Simulation summary

yttrium scandium indium nitride YScInN3 (space group C2/m), (100) surface plane, 9.8 Å film by DFT-PBEsol -> electron affinity 2.51 eV
Pb4S3SeSnTe (space group Imm2) by DFT-PBE -> average bond length from S to its 6 closest atoms 3.049 angstrom
Y3TaO7 (space group Cmcm) by revPBE (remark: doubtful: it includes the strain energy of another functional's geometry) -> E_f -3.24 eV atom⁻¹
titanium tantalum niobium oxide TiTa2NbO8 (space group Imm2), (010) surface plane, 6.9 Å film by DFT-PBEsol (remark: doubtful) -> total magnetic moment per atom 0.09 μB/atom
magnesium tin zinc oxide Mg6SnZnO8 (space group C2/m) by MACE-MPA-0 (machine-learned potential) -> incompressibility 139 GPa
C2Ge2Si3Sn (space group R3m) by DFT-PBEsol -> a-axis length 3.603 angstrom, cell length c 36.10 angstrom
cobalt palladium silicide Co3PdSi4 (space group R3) by SevenNet-l3i5 (machine-learned potential) -> Voigt–Reuss–Hill shear modulus 50.84 GPa, E_VRH 141.4 GPa, elastic stiffness c11 295.5 GPa, elastic stiffness c12 175.6 GPa, elastic stiffness c13 180.0 GPa, elastic stiffness c33 284.6 GPa
Pb4CdSTe4 (space group R3m) by PET-OMat-S (machine-learned potential) -> Voigt–Reuss–Hill shear modulus 5.41 GPa, E_VRH 15.52 GPa, elastic stiffness c11 49.12 GPa, elastic stiffness c12 39.14 GPa, elastic stiffness c13 30.23 GPa, elastic stiffness c33 52.63 GPa